Computed values

sapphire (alumina), Al-site Ga paired with Al-site Ga, defect charge of 0 by r²SCAN -> O Bader charge averaged over 3 atoms located 1.5 Å from the center of the defect -1.54 e, O Bader charge averaged over 6 atoms located 2.8 Å from the center of the defect -1.58 e, Al Bader charge averaged over 5 atoms located 2.9 Å from the center of the defect 2.52 e
A-type lanthanum oxide, O-site N paired with La-site Al, net charge -1, at the O lattice position having 4 La atoms 2.37 to 2.45 Å away by r²SCAN -> net atomic charge from Bader analysis for one O atom 2.2 Å from the center of the defect -1.48 e, O Bader charge averaged over 2 atoms located 2.4 Å from the center of the defect -1.52 e, net atomic charge from Bader analysis for one La atom 2.7 Å from the center of the defect 2.02 e, La Bader charge averaged over 2 atoms located 3.1 Å from the center of the defect 2.04 e, O Bader charge averaged over 2 atoms located 3.4 Å from the center of the defect -1.41 e, net atomic charge from Bader analysis for one O atom 3.5 Å from the center of the defect -1.36 e
monoclinic hafnium oxide in P2₁/c, Hf-site Sn paired with Hf-site Ba, charge -2, atom: O with 1 Sn at 1.95 Å, 1 Hf at 2.02 Å and 1 Ba at 2.39 Å, 1.9 Å from the defect by r²SCAN -> QTAIM atomic charge of O in the ground state -1.30 e, Δq_Bader(O) relative to the pristine bulk -0.01 e
sandwich of non-crystalline SiO₂ between tungsten (110) slabs enriched in oxygen by 1.8 atoms per nm², O atom (bonded to 1 Si at 1.60 Å and 1 Al at 1.72 Å with an angle of 123°; bonded to the added Al; 4.2 Å into the amorphous SiO2 from the electrode's outer plane) at Al on Si's site (3.0 Å into the amorphous SiO2 from the electrode's outer plane) in a stack by r²SCAN (remark: one small model of the interface; the stack has a lower, rebuilt form; includes a wider rearrangement of the stack) -> topological (Bader) charge of O in the ground state -1.68 e, number of electrons gained by the core-ionized atom in bands within ~1 eV of E_F 0.00
fluorinated wurtzite ZnO(10-10), with 11.9 F per nm², surface O atom (bonded to 4 Zn; 1.5 Å below the adsorbate-free surface's top heavy atom) beside reacted SiHCl3 (split into Cl2HSi (on O) and Cl (on Zn)), coverage 0.75 per nm² by r²SCAN on r²SCAN+rVV10 geometries (remark: the surface is metastable, as it has a lower form; other products may be lower) -> Q_Bader of O (ground state) -1.25 e, net Bader charge of the core-ionized oxygen atom, core-hole charge included -0.79 e
pristine Ir(111), O atom (bonded to C; O-C 1.14 Å; one of 2 alike) of intact adsorbed dicobalt hexacarbonyl tert-butylacetylene, adsorbate coverage of 0.63 per nm² by r²SCAN on r²SCAN+rVV10 geometries (remark: partly dissociated, with a bond stretched by over 18%; at best metastable, as a reacted form is lower; a charge-transfer final state, so the main line may lie higher) -> net Bader charge of the core-ionized oxygen atom, core-hole charge included -0.70 e, screening electrons gained by the adsorbate with the core hole (Bader count, which overstates charge transfer) 0.90
uncovered (111) face of In₂O₃ in its bixbyite form, O atom (in HO2; bonded to O, and to 2 In of the surface) of reacted H2O2 (split into HO2 (on In) and H (on O)), adsorbate coverage of 0.56 per nm² by r²SCAN on r²SCAN+rVV10 geometries (remark: other products may be lower; less sure, as electrons probably drifted into a level that the hole pulls down) -> net Bader charge of the core-ionized oxygen atom, core-hole charge included -0.33 e, screening electrons gained by the adsorbate with the core hole (Bader count, which overstates charge transfer) 0.44
titanium nitride (TiN) in Fm-3m, cleavage fracture along a (100) sheet of O_i defects, 2.79 O/nm² (1 per 4 in-plane primitive cells), charge-neutral cell, cleavage between planes 2.12 Å apart, Ti and N outermost on both faces, O in the intact crystal before cleaving by r²SCAN -> Bader charge on O -1.15 e, minimum O-Ti distance 1.927 Å, elongation along the sheet normal 0.33 Å
surface-hydroxylated m-ZrO₂(001) (7.5 OH_br/nm²), surface O atom (bonded to 2 Zr, and to Zr of the adsorbate; 0.6 Å below the adsorbate-free surface's top heavy atom; one of 2 alike) beside the adsorbed product of the step O-H* + ZrCp(NMe2)3 → O-Zr(C5H5)(NMe2)2* + HNMe2, adsorbate coverage of 0.93 per nm² by r²SCAN on r²SCAN+rVV10 geometries (remark: the product may have lower forms) -> Q_Bader of O (ground state) -1.31 e, net Bader charge of the core-ionized oxygen atom, core-hole charge included -0.81 e, range of initial-state O 1s core-level shifts among like atoms (max − min) 0.22 eV
α-cristobalite SiO₂(101) surface with 4.9 single silanol groups per nm², surface O atom (bonded to Si, and to Ge of the adsorbate; 0.3 Å below the adsorbate-free surface's top heavy atom) beside the adsorbed product of the step O-GeH3* + O3 → O-GeH2(OOOH)* (earlier: Ge2H6 binds at O-H and loses GeH3 as GeH4; GeH3 = germyl), adsorbate coverage of 0.61 per nm² by r²SCAN on r²SCAN+rVV10 geometries (remark: the product may have lower forms) -> Q_Bader of O (ground state) -1.47 e, net Bader charge of the core-ionized oxygen atom, core-hole charge included -0.84 e
amorphous InGaZnO₄ with a surface OH density of 6.9 nm⁻², surface O atom (bonded to Ga and In, and to Ga of the adsorbate; 0.4 Å below the adsorbate-free surface's top heavy atom; one of 2 alike) beside the adsorbed product of the step O-H* + O-GaMe2* → (O)2GaMe* + CH4 (earlier: GaMe3 binds at O-H and loses Me as CH4), adsorbate coverage of 0.86 per nm² by r²SCAN on r²SCAN+rVV10 geometries (remark: one small patch, and a learned potential made the glass; the surface is metastable, as it has a lower form; the product may have lower forms) -> Q_Bader of O (ground state) -1.23 e, net Bader charge of the core-ionized oxygen atom, core-hole charge included -0.76 e, range of initial-state O 1s core-level shifts among like atoms (max − min) 0.07 eV
amorphous SiO₂ sandwiched between TaN(001) electrodes with 4.0 additional O atoms/nm², added O atom (bonded to 4 Ta at 2.04 to 2.10 Å; 3.3 Å into the electrode from the electrode's outer plane) at interstitial O (3.3 Å into the electrode from the electrode's outer plane) in a stack by r²SCAN (remark: one small model of the interface; includes a wider rearrangement of the stack) -> topological (Bader) charge of O in the ground state -1.29 e
a-Si₃N₄ carrying 4.3 F and 4.3 NH per square nanometre, O atom (in CO; bonded to C) of reacted CO (inserted into a surface Si-N bond), adsorbate coverage of 0.86 per nm² by r²SCAN on r²SCAN+rVV10 geometries (remark: one small patch, and a learned potential made the glass; the surface is metastable, as it has a lower form; other products may be lower) -> Q_Bader of O (ground state) -1.18 e, net Bader charge of the core-ionized oxygen atom, core-hole charge included -0.68 e, screening electrons gained by the adsorbate with the core hole (Bader count, which overstates charge transfer) 0.48
(OH + H)/Ge(100)-(2×1) (one pair per dimer, all OH on one side of the row), surface O atom (bonded to 2 H and Ge; donating an H bond to Cl, donating an H bond to O; 0.1 Å below the adsorbate-free surface's top heavy atom) beside reacted Cl2 (split into Cl (on Ge) and Cl (with no bond to the surface)), adsorbate coverage of 0.78 per nm² by r²SCAN on r²SCAN+rVV10 geometries (remark: other products may be lower) -> Q_Bader of O (ground state) -1.29 e, net Bader charge of the core-ionized oxygen atom, core-hole charge included -0.83 e
bare GaN(10-10), O atom (bonded to C, and to Ga of the surface) of intact adsorbed CoCp(CO)2, coverage 1.01 per nm² by r²SCAN on r²SCAN+rVV10 geometries -> Q_Bader of O (ground state) -1.22 e, net Bader charge of the core-ionized oxygen atom, core-hole charge included -0.74 e, screening electrons gained by the adsorbate with the core hole (Bader count, which overstates charge transfer) 0.37
clean anatase TiO₂(101) surface, O atom (bonded to H and C; donating an H bond to O) of intact adsorbed EtCOOH, adsorbate coverage of 0.86 per nm² by r²SCAN on r²SCAN+rVV10 geometries -> Q_Bader of O (ground state) -1.25 e, net Bader charge of the core-ionized oxygen atom, core-hole charge included -0.74 e, screening electrons gained by the adsorbate with the core hole (Bader count, which overstates charge transfer) 0.18